V_O defect in amorphous In-Zn oxide, In/Zn = 1/5 (average of 9 sites, O surrounded by 1 In + 3 Zn) was studied in HSE06 (remark: a learned potential made the glass; not checked against measurements; the RPA puts such levels lower in energy; some of its traps are shallow in r2SCAN, and may ionise in a larger cell), where its transition level below conduction band (+2/0) equals -0.47 eV and its transition level below conduction band (+2/0, after any downhill hop at each charge) equals -0.58 eV.

F replacing P (F_P) in ZB indium monophosphide (defect charge +2, F in a relaxed off-site position, scattering by free carriers excluded, 1e20 defects per cm³) was studied in PBEsol (partly with r²SCAN force constants) + T-matrix and Boltzmann transport (remark: the same calculation in r2SCAN missed its lab check on dopants that give free carriers; the defect's scattering is probably a little low; rough, as an atom is too loosely held to be harmonic), where its lattice thermal conductivity at 300 K (free paths limited by boundaries to 20 nm) equals 3.01 W/(m K), its lattice thermal conductivity at 300 K (free paths limited by boundaries to 100 nm) equals 4.98 W/(m K) and its lattice thermal conductivity at 300 K (free paths limited by boundaries to 1000 nm) equals 6.91 W/(m K).

Within r²SCAN, an H atom (neighbours In at 1.83 Å (which has 4 O), In at 2.12 Å (5 O); nearest O at 2.71 and 2.72 Å) at an O vacancy holding two H (charge +1; as two H on metals; the missing O was bonded to 2 In and 1 Zn; nearest metals Zn at 1.8 Å, In at 2.1 Å, In at 2.2 Å, In at 3.2 Å and In at 3.4 Å) in amorphous In-Zn oxide (In:Zn = 1:1) (remark: a learned potential made the glass; the structure isn't a minimum in HSE06; this form is never the stable one in HSE06) is found to have a net s spin on the atom (in its PAW sphere) of 0.026 electrons.

Within r²SCAN, an O atom (bonded to 1 In, 1 Ga and 2 Zn; 2.76 Å from the defect) at an O vacancy (charge 0; the missing O was bonded to 2 In and 2 Ga; nearest metals In at 1.6 Å, Ga at 2.0 Å, Ga at 2.4 Å, In at 2.6 Å and Zn at 2.9 Å) in a-InGaZnO4 (remark: such values missed their lab check; a learned potential made the glass) is found to have a quadrupole coupling C_Q of ¹⁷O of -1.68 MHz and a field-gradient asymmetry η of 0.34.

Within rev-vdW-DF2, the elementary step CCHCC* → CHC* + C2* on Si-terminated PtSi(011) (b < a < c setting) is found to have a C-C distance in the transition state (breaking bond) of 2.15 Å, a magnitude of the transition state's imaginary frequency (rigid slab) of 323 cm-1, a net Bader charge on the adsorbate in the transition state of -2.14 e and a zero-point correction to the forward barrier of -0.11 eV.

Within PBEsol (partly with r²SCAN force constants) + T-matrix and Boltzmann transport, Nb on Si's site in diamond cubic Si (Fd-3m) (charge -1, 2 unpaired electrons, no free-carrier scattering) (remark: the same calculation in r2SCAN missed its lab check on dopants that give free carriers; leaves out scattering by the defect's spin or reorientation; from a small supercell, whose images affect the defect strongly) is found to have a lattice thermal conductivity at 300 K (1e17 defects/cm³) of 130 W/(m K), a lattice thermal conductivity at 300 K (1e18 defects/cm³) of 125 W/(m K), a lattice thermal conductivity at 300 K (1e19 defects/cm³) of 101 W/(m K) and a lattice thermal conductivity at 300 K (1e20 defects/cm³) of 55.3 W/(m K).

Within r²SCAN+rVV10, a Cl atom (in Cl2H2MoO2; bonded to Mo; accepting 2 H bonds from O) of the adsorbed product of the step O-MoCl3(OH)* + H2O → O-MoCl2(OH)2* + HCl (earlier: MoCl5 binds at O-H and loses Cl as HCl, then H2O replaces the grafted group's Cl with OH, releasing HCl) on α-cristobalite SiO2(101) with 4.9 Q³ silanols/nm² (θ = 0.61 nm⁻²) (remark: the product may have lower forms) is found to have a bond length Cl-Mo of 2.43 Å, a shortest hydrogen-bond length from H to its acceptor (accepted from O) of 2.31 Å and a height above the adsorbate-free surface's top heavy atom of 1.9 Å.

The reaction O-H* + RuCp2 → O-Ru(C5H5)* + CpH (RuCp2 = bis(cyclopentadienyl)ruthenium) on H/O/TiN(111) with a full O layer on the next-layer N sites and an H:O ratio of 1:3, H sitting on O (supercell area of 0.93 nm²) was studied in optB88-vdW//r²SCAN+rVV10 (remark: not checked against measurements), where its reaction energy (from the separated reactants to the adsorbed products) equals 0.75 eV, its reaction energy (from the separated reactants to the separated products) equals 0.83 eV and its desorption energy of the gaseous product equals 0.08 eV.

Within r²SCAN+rVV10 with HSE06 band edges, W on Ga's site in zinc-blende GaSb (F-43m) (remark: an unsure finite-size correction; spin-orbit coupling matters here, and is left out; less sure for a partly filled d or f shell) is found to have a transition level above valence band (+1/0) of 0.47 eV, a transition level below conduction band (+1/0) of 0.41 eV, a transition level above valence band (0/-1) of 0.71 eV and a transition level below conduction band (0/-1) of 0.17 eV.

the gas-phase reaction ScCl3(C2H4) → ScCl3 + C2H4 was studied in a collision-limit estimate on CCSD(T)//PBE0-D3(BJ) (remark: not checked against measurements), where its log10 of an upper bound on the high-pressure rate constant in s⁻¹ (200 °C) equals 7.4, its log10 of an upper bound on the high-pressure rate constant in s⁻¹ (300 °C) equals 9.0 and its log10 of an upper bound on the high-pressure rate constant in s⁻¹ (400 °C) equals 10.2.

Within transition-state theory on HSE06-D3(BJ)//r²SCAN+rVV10, the reaction N-H* + Mo(NMe2)4 → N-Mo(NMe2)3* + HNMe2 (Mo(NMe2)4 = tetrakis(dimethylamido)molybdenum) at a full inhibitor layer of acetylacetone (enol) (bound by Hacac + NH2* → C5H7O2* + NH3; 3.4 per nm²), less one molecule per cell, on amorphous Si3N4, surface groups: 4.3 NH2/nm² + 4.3 NH/nm² (1.16 nm² periodic slab, gas held at 10 Pa) (remark: not checked against measurements; its edge-sharing tetrahedra may be unusually reactive; its electronic state is in doubt; one patch of a glass that a learned potential made; the slab has a lower form; with estimated vibrations) is found to have a log10 of the reverse rate constant in s⁻¹ (250 °C) of 2.1.

Within a collision-limit estimate on CCSD(T)//PBE0-D3(BJ), the gas-phase reaction VOBr3 → VOBr2 + Br (remark: not checked against measurements) is found to have a log10 of an upper bound on the high-pressure rate constant in s⁻¹ (200 °C) of -11.4, a log10 of an upper bound on the high-pressure rate constant in s⁻¹ (300 °C) of -6.4 and a log10 of an upper bound on the high-pressure rate constant in s⁻¹ (400 °C) of -2.9.

Within transition-state theory on rev-vdW-DF2//r²SCAN+rVV10 (no better than guessing on published processes), the initial uptake of (cyclopentadienyl)tris(dimethylamido)hafnium after the inhibitor 1,3-dimethylimidazol-2-ylidene (100 Pa; a full layer wherever it stays) on pair of bare W(110) and, as its reference, amorphous SiO2 with 4.1 OH/nm² (partial pressure of the precursor: 10 Pa) (remark: this method missed its lab check on sticking probabilities; first steps on ideal surfaces, not a film's selectivity; one patch of a glass that a learned potential made; the slab has a lower form; this approach missed its lab check on selectivity; uptake on SiO2 may be too high; uptake on W(110) is rough) is found to have a log10 of the uptake rate on W(110) over that on SiO2 (150 °C) of -25.2, a log10 of the uptake rate on W(110) over that on SiO2 (250 °C) of -22.4 and a log10 of the uptake rate on W(110) over that on SiO2 (350 °C) of -20.6.

Within PBE0-D3(BJ)//ωB97X-D3(BJ), the gas-phase dissociative ionization e⁻ + Rh(hfac)(CO) → Rh(CO) + hfac⁺ (rearranged) + 2 e⁻ (hfac: hexafluoroacetylacetonato) (remark: not checked against measurements) is found to have a thermochemical threshold energy at 0 K of 13.71 eV.

gaseous Mo(NtBu)Cl2 (name: (tert-butylimido)dichloromolybdenum) was studied in PBE0-D3(BJ)//ωB97X-D3(BJ) (remark: not checked against measurements; a ground state's spin is unsure), where its adiabatic electron affinity equals 1.36 eV and its anion vertical detachment energy equals 1.40 eV.

The reaction imidazole → N2C3H3* + H* (by N-H scission) on amorphous HfO2 with 6.7 OH/nm² (supercell area of 1.19 nm²) was studied in ωB97M-V//r²SCAN+rVV10 (remark: not checked against measurements; one patch of a glass that a learned potential made), where its reaction energy (from the separated reactants to the adsorbed products) equals -0.99 eV.

the insertion reaction SiHCl3 + SiH2 → SiH2ClSiHCl2 in the gas phase was studied in ωB97X-D3(BJ), where its Hirshfeld charge on the less positive Si at the reaction site in the product equals 0.25 e and its Hirshfeld charge on the more positive Si at the reaction site in the product equals 0.26 e.

Within scalar-relativistic ωB97M-V, an isolated pair of neutral Mg and I atoms (lowest electronic state found, relative to the separate atoms) (remark: not checked against measurements) is found to have an interaction energy (1.8 Å apart) of 4.530 eV, an interaction energy (2 Å apart) of 0.692 eV, an interaction energy (2.2 Å apart) of -1.116 eV and an interaction energy (2.4 Å apart) of -1.837 eV.

The Zn interstitial (Zn_i) in cubic magnesium monoxide (MgO) (Fm-3m) (each chemical potential set to the energy per atom of the pure element) was studied in r²SCAN with HSE06 band edges (remark: a lower state may be missing; not checked against measurements), where its formation energy with Fermi level in mid gap equals 7.11 eV and its most stable charge with Fermi level in mid gap equals 2 e.

Within r²SCAN+rVV10//rev-vdW-DF2, the dissociation step H2(a) → 2 H(a) over Mo(110) with an adlayer of 12.5 CO per nm² (A = 1.12 nm²) (remark: not checked against measurements) is found to have a reaction energy (each species adsorbed separately) of -0.45 eV.

An In atom (bonded to 5 O; to 6 O without the defect; 2.76 Å from the defect) at an O vacancy holding one H (charge +1; as H on metal; the missing O was bonded to 1 In, 1 Ga and 2 Zn; nearest metals Ga at 1.7 Å, Zn at 2.1 Å, Zn at 2.3 Å, In at 2.8 Å and Ga at 3.5 Å) in amorphous oxide with a metal composition of In:Ga:Zn = 1:3:2 was studied in r²SCAN (remark: not checked against measurements; a learned potential made the glass; without the cell's charged background, about 0.2 eV higher per unit of positive charge; with the core hole its sign may differ), where its initial-state In 1s binding-energy shift (relative to its element's mean in the defect-free film) equals 0.23 eV and its initial-state In 1s binding-energy shift (relative to the same atom without the defect) equals 0.08 eV.

Within optB88-vdW//rev-vdW-DF2, the reaction Ti(CH3)Cl3(g) + [AlCl3]2(g) + 7/2 H2(g) → TiAl(s) + Al(CH3)Cl2(g) + 7 HCl(g) (remark: this method missed its lab check, putting depositions too far uphill) is found to have an electronic reaction energy of 8.42 eV, a reaction free energy with each gas at 1 bar (200 °C) of 6.61 eV, a reaction free energy with each gas at 1 bar (300 °C) of 6.23 eV and a reaction free energy with each gas at 1 bar (400 °C) of 5.86 eV.

Al(CH3)Cl2* dissociation into AlCl2* and CH3* on the Al/Ir-terminated IrAl(110) surface was studied in rev-vdW-DF2 (remark: this method puts whole depositions too far uphill), where its reaction energy (each species adsorbed separately) equals -0.18 eV.

Within HSE06+rVV10 on r²SCAN+rVV10 geometries, a single Re atom on unsupported graphene with a 5-7-7-5 Stone-Wales defect (remark: the same calculation in r2SCAN+rVV10 missed its lab check) is found to have an energy relative to an adatom on the pristine sheet (at its deepest site) of -2.29 eV and an energy relative to an adatom on the pristine sheet (at the transition state for passing through) of 0.97 eV.

Within B2GP-PLYP-D3(BJ)//ωB97X-D3(BJ), the gas-phase ion-pair formation e⁻ + SiH2Et → SiH2⁻ + C2H5⁺ + e⁻ (remark: not checked against measurements) is found to have a thermochemical threshold energy at 0 K of 9.68 eV.

Within PBE0-D3(BJ)//ωB97X-D3(BJ), fragmentation of a free As(OH) molecule into As⁺ + OH⁻ by inelastic electron scattering (remark: not checked against measurements; an atom's spin-orbit lowering may be too small) is found to have a thermochemical threshold energy at 0 K of 11.44 eV.

Within ωB97M-V/C-PCM//B3LYP-D4 with no outer waters and a literature proton hydration energy, the aqueous equilibrium [NbOCl(OH)2(H2O)2] ⇌ [NbOCl(OH)3(H2O)]⁻ + H⁺ (remark: the same calculation in ωB97M-V/SMD missed its lab check) is found to have a pKa at 25 °C of 1.7.

Within ωB97M-V//ωB97X-D3(BJ), Ir(CO)(PH3)⁺ → Ir(CO)⁺ + PH3 (gas phase) (remark: not checked against measurements; includes a large, rough spin-orbit shift) is found to have a dissociation energy at 0 K of 2.49 eV.

the reaction IrO(MeCp)* → IrO* + (MeCp)* on Ir(211) was studied in RPBE//rev-vdW-DF2 (remark: this method puts whole depositions too far uphill), where its reaction energy (each species adsorbed separately) equals -1.24 eV.

the aqueous cleavage of the Ge-Ge bond of GeH3-GeH3 (a cluster model of germanium) by HF2⁻ (adduct-free direct pathway, 1 M etchant, 3 added explicit waters) was studied in ωB97M-V/SMD//B3LYP-D4 (remark: this method missed its lab check; rough, as its top isn't a saddle; ωB97M-V's barriers for Ge and SiGe are far above those from measured etch rates), where its Gibbs energy barrier at 25 °C (largest rise from the reactants or any minimum reached first) equals 145.1 kJ/mol, its log10 of the Eyring rate per bond in s⁻¹ (25 °C, 1 mol/L of etchant) equals -12.6 and its log10 of the second-order Eyring rate constant per bond in L mol⁻¹ s⁻¹ (25 °C, dilute limit) equals -12.6.

Within HSE06-D3(BJ)//r²SCAN+rVV10, a neutral Ge atom on Si's site in chlorine-terminated Si(110) surface (surface supercell of 1.25 nm²) (remark: r2SCAN+rVV10 missed its lab check; includes the strain of a crowded layer) is found to have a segregation energy from the sixth atomic layer to the top atomic layer (negative if favourable) of 0.40 eV, a segregation energy from the sixth atomic layer to the second atomic layer (negative if favourable) of 0.04 eV, a segregation energy from the sixth atomic layer to the third atomic layer (negative if favourable) of 0.01 eV and a segregation energy from the sixth atomic layer to the fourth atomic layer (negative if favourable) of 0.00 eV.

Sb_Hf at the (0001) I2 stacking fault in hexagonal hafnium metal (Hf) (P6_3/mmc) was studied in PBEsol on r²SCAN geometries (remark: not checked against measurements), where its segregation energy (on the site nearest the fault plane, negative if bound) equals -0.503 eV.